With r²SCAN+rVV10, we obtain for the etch step (*Si)SiH(OH)2 + HF(g) → *SiH + SiHF(OH)2(g) (HF breaking the last Si-Si back bond) on H-covered Si(111) with one adatom bound to each topmost Si (lateral cell size: 1.15 nm²) a Si-F distance at the transition state (a bond that the reaction forms) of 2.04 Å, a Si-H distance at the transition state (a bond that the reaction forms) of 1.76 Å, a scissile F–H bond length in the transition structure of 1.24 Å, a TS bond distance of the Si–Si bond cleaved in the reaction of 2.68 Å and a lower limit for the imaginary reaction-coordinate frequency of the activated complex of 930 cm-1.
With CCSD(T)//PBE0-D3(BJ), we obtain for the gas-phase reaction YCl3(NH3) → YCl3 + NH3 (remark: not checked against measurements) an enthalpy of bond dissociation at 298 K of 145.1 kJ/mol.
With hybrid DFT (HSE06), we obtain for a silicon dangling bond back-bonded to three carbon atoms near the interface of Al2O3 with the (0001) face of 4H-SiC (0.8 Å into the 4H-SiC from interface 1, the Si face, (0001), of 4H-SiC against Al2O3, total charge +1, reaction: Si-H + H on an anion → bare Si + H2) (remark: one path at one site in one model; this method missed its lab check) a forward activation energy of 1.66 eV, a reverse reaction barrier of 0.05 eV and an EFS − EIS of 1.61 eV.
Calculations on an MFM capacitor at V = 0 (film: Pca21 Hf0.5Zr0.5O2 (001), both electrodes: W (110)) (8 cation planes thick, ordered alloy, bcc W strained to fit the film, abrupt single-domain model, polarization counted from cubic fluorite, with Ti in place of all the outermost cations at its top interface) with LDA on r²SCAN+rVV10 geometries (remark: not checked against measurements) yield a change in mean electron barrier of both interfaces on polarization reversal (Pup − P_down) of -0.06 eV and a [E(P↑) − E(P↓)]/A of -0.60 J/m^2.
With rev-vdW-DF2//r²SCAN+rVV10, we obtain for the reaction HF(g) → HF(surface, split or whole) on rearranged form of bare monoclinic HfO2(001), after adsorbing 8.5 HF per nm² (1.05 nm² cell) (remark: not checked against measurements; a rebuilt layer, which a real surface needn't reach) an integral reaction energy at this coverage, averaged from zero coverage of -1.73 eV and an interval-averaged reaction energy (coverage from 5.7/nm² to the current coverage) of -1.25 eV.
With HSE06 (partly with r²SCAN force constants) + T-matrix and Boltzmann transport, we obtain for Co on a lattice site (Co_C) in cubic diamond (C) (BTE-RTA, T = 300 K, q = +1, n_def = 1e20 cm⁻³, carrier-phonon scattering not included) (remark: the same calculation in r2SCAN missed its lab check on dopants that give free carriers; from a small supercell, whose images affect the defect strongly) a frequency below which phonons carry 50% of the heat of 6.3 THz and a phonon MFP at 50% thermal conductivity accumulation of 360 nm.
With HSE06 on r²SCAN geometries, we obtain for interstitial Ru in organosilicate glass (SiCOH) with a CH3/Si ratio of 2/3 (electron chemical potential at midgap) (remark: not checked against measurements; the glass is a bond-switching model) an equilibrium charge state of 0.00 e.
With rev-vdW-DF2, we obtain for atomic Si adsorbed on Si-terminated C49-TiSi2(021) (axes a < c < b) (remark: this method missed its lab check) a formation energy referenced to gas-phase SiH4 and H2 of -0.23 eV.
Calculations on the aqueous cleavage of the Ge-H bond of Ge(GeH3)2(OH)-H (a cluster model of germanium) by HF2⁻ (3 further explicit waters, etchant at 1 mol/L, an alternative to the lowest path found, direct path with no adduct) with r²SCAN-D4/SMD//B3LYP-D4 (remark: this method missed its lab check; ωB97M-V's barriers for Ge and SiGe are far above those from measured etch rates) yield an activation free energy at 25 °C (largest rise from the reactants or any earlier minimum) of 102.7 kJ/mol.
With ωB97X-D3(BJ), we obtain for gaseous Si(vinyl)F2 (name: difluoro(vinyl)silicon) a Hirshfeld partial charge on silicon of 0.44 e, a Hirshfeld group charge q(CH=CH₂) of -0.05 e, a Hirshfeld partial charge on each fluorine atom of -0.20 e, an unpaired spin population on silicon from Hirshfeld analysis of 0.73, a Hirshfeld-integrated spin density ρs on the ethenyl group of 0.14 and a Hirshfeld Nα − Nβ for each F atom of 0.06.
Calculations on the vacancy–N complex (V_O–N_O) in rutile SnO2 (P4_2/mnm) (charge +2, spin 1/2, about C2v symmetry, nucleus: O with 3 Sn at 2.04 to 2.11 Å, 2.85 Å from the atom with the most spin, mean of 4 alike) with DD-PBE0 on HSE06 geometries yield an a_iso(¹⁷O) of -1.57 MHz, a ¹⁷O anisotropic HFCC A_aniso (A∥ = A_iso + 2A_aniso) of -3.38 MHz, a ¹⁷O quadrupole coupling constant of 6.52 MHz and a ∫(ρ↑ − ρ↓) dV over the atom's Voronoi cell of 0.015 electrons.
Calculations on an In atom (bonded to 6 O; 3.51 Å from the defect) at an O vacancy (charge 0; the missing O was bonded to 2 In and 1 Ga; nearest metals Ga at 1.6 Å, In at 1.9 Å, In at 2.6 Å, In at 3.5 Å and In at 3.7 Å) in a-In–Ga–Zn–O with cation ratio In:Ga:Zn = 3:1:1 with DFT (r2SCAN) (remark: not checked against measurements; a learned potential made the glass; it may ionize in a larger cell; with the core hole its sign may differ) yield an In 1s BE shift (initial state only) vs. mean In BE of the defect-free film of -0.16 eV and an initial-state indium 1s core-electron binding energy minus that of the same atom without the defect of -0.08 eV.
With PBEsol (partly with r²SCAN force constants) + T-matrix and Boltzmann transport, we obtain for a Sb-for-Si substitution (Sb_Si) in beta-Si3N4 (defect charge -1, off-center Sb resembling an interstitial next to a vacancy, scattering by free carriers excluded, 1e20 defects per cm³, mean over crystal directions) (remark: the same calculation in r2SCAN missed its lab check on dopants that give free carriers; the defect's scattering is probably a little low; this method makes the pure crystal's conductivity far too high) a κL (300 K, defect IFC perturbation only) of 77.8 W m⁻¹ K⁻¹.
With r²SCAN+rVV10, we obtain for 3L-WSe2 in the AbA/BcB/CaC configuration (stacking notation starts at the bottom, capitals mark anions) (remark: not checked against measurements) a fraction of the CBM state localized on layer 2 from the bottom of 46 % and a fraction of the CBM state localized on layer 3 from the bottom of 16 %.
Calculations on t-ZrO2:Gd (P42/nmc) with 6.25% Gd on the cation sublattice and 1.56% charge-compensating V_O on the O sublattice (epitaxially strained to the (111) plane of the polar phase at +3% biaxial strain, in its own lowest-energy orientation, single Zr30Gd2O63 SQS) with r²SCAN+rVV10 (remark: the tetragonal cell is distorted, and is tetragonal only on average) yield a volume per cation of 34.99 Å^3 and an average in-plane normal stress, (σ1 + σ2)/2, tension positive of 4.8 GPa.
With r²SCAN with half a core hole, we obtain for an O atom (neighbours Ga at 1.85 Å (which has 4 O), Ga at 1.86 Å (4 O), In at 2.20 Å (6 O)) in a-In–Ga–Zn–O with cation ratio In:Ga:Zn = 5:1:3 (pristine, quenched model 2, 1 eV broadening, energies calibrated against the measured ZnO peak) (remark: not checked against measurements; a learned potential made the glass) a cross section at the 1st of 2 maxima in the O K-edge NEXAFS spectrum of 1.25 Mb and an oxygen K-edge photoabsorption cross section at peak 2 of 2 of 0.41 Mb.
Calculations on a vacancy of O next to a vacancy of O in hexagonal La2O3 (P-3m1) (charge -3, spin 3/2, on the O site with 4 La at a mean 2.39 Å and the O site with 4 La at a mean 2.39 Å, about C2h symmetry, nucleus: O with 4 La at 2.35 to 2.45 Å, 4.59 Å from the atom with the most spin, mean of 2 alike) with r²SCAN on HSE06 geometries (remark: the ground state is unsure; in a test radical the isotropic part was over 25% off the all-electron value) yield an a_iso(¹⁷O) of -1.10 MHz and a ¹⁷O anisotropic HFCC A_aniso (A∥ = A_iso + 2A_aniso) of -0.87 MHz.
With transition-state theory on optB88-vdW//r²SCAN+rVV10 (no better than guessing on published processes), we obtain for the initial uptake of tricarbonyl(trimethylenemethane)ruthenium after the inhibitor butanethiol (100 Pa; a layer with a one-molecule gap in each cell wherever it stays) on bare TiN(100) against amorphous SiO2 terminated by 4.1 OH per nm² (precursor pressure at the surface 10 Pa) (remark: r2SCAN+rVV10 missed its lab check on sticking probabilities; first steps on ideal surfaces, not a film's selectivity; one patch of a glass that a learned potential made; the limits are for a further step that takes 1 s or no time; the reference surface relaxed to a lower form; the slab has a lower form; this approach missed its lab check on selectivity; uptake on TiN(100) is rough) a lower-bound log₁₀ uptake-rate ratio, TiN(100)/SiO2, at 250 °C of -22.6, a lower-bound log₁₀ uptake-rate ratio, TiN(100)/SiO2, at 350 °C of -19.0, an upper bound of the log10 uptake-rate ratio of TiN(100) to SiO2 at 250 °C of -20.3 and an upper bound of the log10 uptake-rate ratio of TiN(100) to SiO2 at 350 °C of -15.1.
Calculations on a 4-atom Cu cluster on monolayer WS2 (unreacted with the surface) with rev-vdW-DF2 (remark: the same calculation in r2SCAN+rVV10 missed its lab check) yield an energy of the heaped or upright form less the flat-lying form of 0.00 eV.
Calculations on an O atom (bonded to 1 In, 1 Ga and 1 Zn; 3.42 Å from the defect) at interstitial H (charge -1; as a hydroxyl; nearest metals Zn at 2.2 Å, Zn at 2.3 Å, Ga at 2.4 Å, In at 2.7 Å and In at 3.0 Å) in amorphous InGaZnO4 with DFT (r2SCAN) (remark: such values missed their lab check; a learned potential made the glass; it may ionize in a larger cell; metals trap two of the electrons, and in HSE06 such forms are almost never as stable as charge +1; includes a lasting rearrangement of the glass) yield a C_Q (e²qQ/h) of ¹⁷O of 4.18 MHz and an electric field gradient asymmetry parameter of 0.84.
Calculations on interstitial B at the 1/2⟨110⟩ edge dislocation in Al (Fm-3m) (Burgers vector 1/2⟨110⟩, line along ⟨112⟩, glide plane (111), one defect per 9.8 Å of line) with DFT-PBEsol yield a B nearest-neighbour distance at the dislocation core of 2.14 Å, a Loewdin partial charge of the boron atom at the dislocation core of -0.94 e, a separation between the most favourable binding site and the centre of the dislocation core of 0.7 Å and an excess Voronoi cell volume at its preferred segregation site in the solute-free core of 3.0 %.
Calculations on the reaction Ru(tmm)(CO)3 → Ru(tmm)(CO)2* + CO (Ru(tmm)(CO)3 = tricarbonyl(trimethylenemethane)ruthenium) at a full inhibitor layer of acetic acid (bound by AcOH + OH* → C2H3O2* + H2O; 3.4 per nm²) on amorphous SiO2 with 4.1 OH per nm² (1.45 nm² cell) with HSE06-D3(BJ)//r²SCAN+rVV10 (remark: not checked against measurements; one patch of a glass that a learned potential made; the slab has a lower form) yield a reaction energy before product desorption, relative to the separated reactants of 0.90 eV and a reaction energy from the separated reactants to the separated products of 1.18 eV.
With TASK on r²SCAN geometries, we obtain for GaN (P63mc) with Cd on 2.08% of the Ga sites (9.2×10²⁰ cm⁻³) (periodic array of neutral dopants, at the undoped r2SCAN lattice, no spin-orbit coupling) (remark: the same calculation in HSE06 missed its lab check) a calculated band gap change of the undoped host at the same hole concentration in a jellium background of 0.028 eV, an upward shift of the absorption onset energy (pristine host, same hole density, uniform neutralising background) of 0.263 eV, a m*h,opt of the undoped host at matched carrier density with jellium compensation of 1.41 m_0 and an unscreened plasma energy Ep of the host crystal with the same hole density compensated by jellium instead of dopant ions of 0.945 eV.
Calculations on an In atom (neighbours O at 2.12, 2.13, 2.15 and 2.22 Å; H at 1.87 Å; nearest metal In at 3.10 Å; 1.87 Å from the defect) at an O vacancy holding one H (charge +1; as H on metal; the missing O was bonded to 2 In and 1 Zn; nearest metals In at 2.0 Å, Zn at 2.1 Å, In at 2.1 Å, Ga at 3.5 Å and In at 3.5 Å) in a-In–Ga–Zn–O with cation ratio In:Ga:Zn = 4:2:3 with LAK on r²SCAN geometries (remark: such values missed their lab check, which had only other elements; a learned potential made the glass) yield a ¹¹⁵In nuclear quadrupole coupling constant (C_Q) of 158 MHz and an electric field gradient asymmetry parameter of 0.67.
Calculations on rock salt Al0.67Sc0.33N with Mg on 2.08% of the cation sites and O on 2.08% of the anion sites (stress-free, one quasi-random Al31Sc16MgN47O cell) with DFT-PBEsol (remark: the same calculation in r2SCAN+rVV10 missed its lab check) yield an energy difference from the wurtzite phase, E − E_wurtzite of 22.2 meV per formula unit.
With HSE06 ΔSCF on r²SCAN geometries, we obtain for an O atom (neighbours Ga at 1.76 Å (which has 3 O), In at 2.08 Å (5 O), Zn at 2.11 Å (4 O); 3.23 Å from the defect) at an O vacancy (charge +2; the missing O was bonded to 2 Ga and 2 Zn; nearest metals Zn at 2.4 Å, Ga at 2.4 Å, Zn at 2.5 Å, Ga at 3.0 Å and Zn at 3.1 Å) in a-In–Ga–Zn–O with cation ratio In:Ga:Zn = 1:3:6 (remark: not checked against measurements; a learned potential made the glass; without the cell's charged background, about 0.2 eV higher per unit of positive charge) an oxygen 1s core-level binding energy minus its mean value in the film without defects of 0.40 eV.
Calculations on a Si atom (in C3H9Si; bonded to 3 C, and to 2 Cu of the surface) of the adsorbed product of the step SiMe3(NMe2) → SiMe3* + NMe2* on Cu(111) (clean surface) (adsorption density 1.14 nm⁻²) with r²SCAN on r²SCAN+rVV10 geometries (remark: the product may have lower forms) yield an atoms-in-molecules (AIM) charge on Si in the ground state of 2.04 e, a Bader charge on Si in the core-hole state, including the charge of the hole of 1.15 e and a number of electrons gained by the adsorbate on core-hole formation from Bader analysis, which overestimates the charge transfer of 0.89.
Calculations on InGaZnO4 (R3m) with Sb on 11.1% of the Zn sites (1.4×10²¹ cm⁻³) (crystal with Ga and Zn in separate layers, periodic array of neutral dopants, at the undoped r2SCAN lattice, no spin-orbit coupling) with DFT (r2SCAN) (remark: not checked against measurements) yield an EF relative to the CB edge of 0.835 eV.
Calculations on gaseous AsMe (name: methylarsenic) with B2GP-PLYP-D3(BJ)//ωB97X-D3(BJ) yield an adiabatic ionization energy (AIE) of 8.54 eV.
Calculations on the gas-phase reaction MoO2 → MoO + O with a collision-limit estimate on r²SCAN-D4//PBE0-D3(BJ) (remark: not checked against measurements) yield a log10 of an upper bound on the high-pressure rate constant in s⁻¹ at 200 °C of -54.2, a log10 of an upper bound on the high-pressure rate constant in s⁻¹ at 300 °C of -41.8 and a log10 of an upper bound on the high-pressure rate constant in s⁻¹ at 400 °C of -33.1.
Calculations on the reaction CH2NH2* → CHNH2* + H* on Si-terminated NbSi2(10-12) with optB88-vdW//rev-vdW-DF2 (remark: not checked against measurements; the surface itself rearranges) yield a ΔE of reaction with adsorbates at infinite separation of 0.23 eV.
Calculations on the Pt-Pb compound PtPb (P6_3/mmc) (structure optimized with r2SCAN) with r²SCAN with spin–orbit coupling + Boltzmann transport with a constant mean free path (remark: the same calculation in r2SCAN missed its lab check; the mean Hall coefficient's sign depends on the scattering that is assumed) yield an ordinary Hall coefficient R0 at 295 K in a weak field parallel to a (negative for electron-like carriers) of -0.448 ×10⁻¹⁰ m³/C, a low-field ordinary Hall coefficient RH at 295 K for B ∥ c of -0.688 ×10⁻¹⁰ m³/C and a directionally averaged low-field Hall coefficient R0 at T = 295 K of -0.528 ×10⁻¹⁰ m³/C.